Calculated properties

Calculations on IrI2Cl (C2/m, #12) with PBEsol, on the structure from r²SCAN+rVV10 yield a PBEsol high-frequency dielectric constant of 6.64.

With PBEsol, on the structure from r²SCAN+rVV10, we obtain for KGe5As5P2 (Pmc21, #26) a PBEsol high-frequency dielectric constant of 8.81.

Calculations on AuPO3 (C2221, #20) with PBEsol, on the structure from vdW-DF3-opt2 yield a PBEsol high-frequency dielectric constant of 3.49.

With PBEsol, on the structure from rev-vdW-DF2, we obtain for TlCa2SbTe4 (Cmmm, #65) a PBEsol high-frequency dielectric constant of 19.57.

Calculations on RbBr3 (R-3m, #166) with PBEsol, on the structure from r²SCAN+rVV10 yield a PBEsol high-frequency dielectric constant of 3.98.

With PBEsol, on the structure from r²SCAN, we obtain for KNi2S3 (P-3m1) a PBEsol high-frequency dielectric constant of 13.61.